crystal & symmetry & case & theory & remark & share of the ballistic conductance (on the undercoordinated atoms) [%] \\
\hline
HfSi2 & Cmcm & free-standing 1.3 nm diameter [100] nanowire, 30 atoms per repeat, as Hf10Si20, 300 K, current along the wire, by projection on atomic spheres & r2SCAN meta-GGA & partly reconstructed from the ideal cut & 70.0 \\